{"formula": "amorphous indium gallium zinc oxide with an atomic ratio of In:Ga:Zn = 1:3:2", "case": "Ga atom (neighbours O at 1.82, 1.84 and 1.89 Å; nearest metal Ga at 2.88 Å; 1.65 Å from the defect) with the most spin in its sphere at an O vacancy (charge +1; the missing O was bonded to 1 In and 3 Ga; nearest metals Ga at 1.6 Å, Ga at 1.8 Å, Ga at 2.3 Å, In at 2.4 Å and Ga at 3.2 Å)", "xc": "HSE06 on r2SCAN geometries", "remark": "a learned potential made the glass; this form is never the stable one in HSE06", "integrated s spin density within the atom's PAW sphere [electrons]": 0.037, "p-orbital spin population in the atom's PAW sphere [electrons]": 0.067, "nd↑ − nd↓ in the atom's PAW sphere [electrons]": 0.021}
{"formula": "amorphous InGaZnO4", "case": "O atom (neighbours Ga at 1.82 Å (which has 4 O), Zn at 2.01 Å (4 O), In at 2.06 Å (4 O); 2.95 Å from the defect) at an O vacancy (charge +1; the missing O was bonded to 3 In and 1 Ga; nearest metals In at 2.1 Å, In at 2.2 Å, In at 2.3 Å, Ga at 2.3 Å and Ga at 3.3 Å)", "xc": "r2SCAN", "remark": "a learned potential made the glass; it may ionize in a larger cell; this form is never the stable one in HSE06", "integrated s spin density within the atom's PAW sphere [electrons]": 0.004, "p-orbital spin population in the atom's PAW sphere [electrons]": 0.040}
{"formula": "restructured a-SiO2 with OH groups after adsorption of 4.1 HCl molecules per nm²", "case": "1.45 nm² surface cell", "xc": "HSE06//r2SCAN+rVV10", "remark": "a rebuilt layer, which a real surface needn't reach; one patch of a glass that a learned potential made", "E_VBM − E_vac for the upper half of the slab [eV]": -8.60, "conduction band minimum of the slab's upper half relative to vacuum [eV]": -1.90}
{"formula": "monoclinic (P21/c) HfO2 with Ca on 3.12% of the cation sites and compensating vacancies on 1.56% of the O sites", "case": "clamped to the polar phase's (111) plane at +1% biaxial strain, in its own lowest orientation, one quasi-random Hf31CaO63 cell", "xc": "r2SCAN", "remark": "not checked against measurements", "shortest cell edge in the pseudocubic setting [Å]": 4.934, "intermediate pseudo-cubic cell parameter [Å]": 5.099, "longest cell edge in the pseudocubic setting [Å]": 5.295}
{"formula": "ScAuAl", "sg": "P-62c", "case": "r2SCAN structure", "xc": "r2SCAN + Boltzmann transport with a constant mean free path", "remark": "this method missed its lab check; so anisotropic that a polycrystal's value can lie far from the mean", "nH(295 K) from the magnitude of the mean Hall coefficient [×10²² cm⁻³]": 0.525, "Hall mobility at 295 K normalized to a 1 nm mean free path [cm2/V·s]": 4.46}
{"formula": "gas-phase dissociation n-C6H14 → CH3CH2CHCH2CH2CH3 + H", "case": "parent molecule: hexane", "xc": "ωB97M-V//ωB97X-D3(BJ)", "remark": "not checked against measurements", "bond dissociation energy D_0 [eV]": 4.17}
{"formula": "t-phase Hf0.5Zr0.5O2 (P42/nmc) with 6.25% Lu (cation-site basis) and 1.56% compensating O vacancies (O-site basis)", "case": "epitaxial constraint: polar phase (111), biaxial strain +2%, orientation of lowest energy for this phase, 1 SQS, Hf15Zr15Lu2O63", "xc": "r2SCAN", "remark": "not checked against measurements; the tetragonal cell is distorted, and is tetragonal only on average", "shortest cell edge in the pseudocubic setting [Å]": 5.129, "intermediate pseudo-cubic cell parameter [Å]": 5.132, "longest cell edge in the pseudocubic setting [Å]": 5.225}
{"formula": "La2O3(0001) (hexagonal, hydroxylated, 10.0 OH/nm²)", "case": "O atom (in ClMoO2; bonded to Mo, and to La of the surface; accepting an H bond from O) of the adsorbed product of the step O-H* + MoO2Cl2 → O-MoO2Cl* + HCl, coverage 0.83 × 10¹⁴ cm⁻²", "xc": "PBEsol ΔSCF on r2SCAN+rVV10 geometries", "remark": "its lab check passed, but had no case like this; one of several forms of this termination; the surface is metastable, as it has a lower form; the substrate's O line converged slowly; the product may have lower forms; a little less sure, as it converged slowly", "ΔBE(O 1s) vs. the substrate peak [eV]": 2.00}
{"formula": "Si(100)-(2×1), with one H on each dimer atom", "case": "etch step (*Si)2(*SiH)SiCl + Cl(g) → Si-Cl-Si, with the radical bridging the two atoms whose bond has parted (Cl• breaking the Si-Si dimer bond), 1.18 nm² cell", "xc": "RPBE//r2SCAN+rVV10", "remark": "not checked against measurements; the product isn't quite the equation's; without the halogen atom's spin-orbit coupling", "reaction energy relative to the separated reactants, at the most favorable site found [eV]": -1.23}
{"formula": "wurtzite Al0.75Sc0.25N with Hf on 8.33% of the cation sites and C on 8.33% of the anion sites", "case": "σ = 0, single SQS configuration, Al32Sc12Hf4C4N44", "xc": "HSE06", "remark": "the same calculation in r2SCAN+rVV10 missed its lab check", "ε∞,⊥": 5.04, "ion-clamped dielectric constant parallel to c": 5.44}
{"formula": "Cu⁺ + NH3 + 2e⁻ product channel in the electron ionization of gas-phase Cu(NH3)", "xc": "B2GP-PLYP-D3(BJ)//ωB97X-D3(BJ)", "remark": "not checked against measurements", "0 K thermochemical threshold energy [eV]": 8.35}
{"formula": "ligand dissociation step on Ir(111) (SiHOC(CF3)(CHC(CF3)(O))* → hfac* + SiH*)", "case": "hfac: hexafluoroacetylacetonate", "xc": "optB88-vdW//rev-vdW-DF2", "remark": "not checked against measurements", "ΔEr (each adsorbed species calculated separately) [eV]": 0.37}
{"formula": "N_O-H complex near the a-HfO2/a-InGaZn4O7 interface", "case": "at a depth of 2.7 Å in amorphous InGaZn4O7 from interface 1", "xc": "TASK", "remark": "one site in one model; the glass itself may hold the carrier; the passivant doesn't stay bonded at the defect; includes a wider rearrangement of the stack; the same calculation in HSE06 missed its lab check", "Et − Ev (+4/0), a-InGaZn4O7 [eV]": 0.66}
{"formula": "gas-phase reaction SiCl3F → SiCl2F + Cl", "xc": "a collision-limit estimate on ωB97M-V//PBE0-D3(BJ) with Lindemann falloff", "remark": "not checked against measurements", "log10(k_max / s⁻¹) at 300 °C in 100 Pa N2, with k_max an upper bound on the rate constant": -26.5}
{"formula": "α-silicon nitride", "case": "Cd_Si center, Wyckoff position 6c, 4-fold coordinated by N, mean distance 1.73 Å, elemental reservoirs", "xc": "r2SCAN with HSE06 band edges", "remark": "not converged with the cell's size; not checked against measurements", "formation energy ΔEf with the Fermi level at the center of the bandgap [eV]": 5.74, "thermodynamically stable charge state at EF = E_VBM + Eg/2 [e]": -2}
{"formula": "tetragonal rutile tin dioxide", "case": "Ni_Sn center, atoms exchanged with reservoirs of the pure elements", "xc": "r2SCAN with HSE06 band edges", "remark": "not checked against measurements", "formation energy ΔEf with the Fermi level at the center of the bandgap [eV]": 4.28, "thermodynamically stable charge state at EF = E_VBM + Eg/2 [e]": 0.00}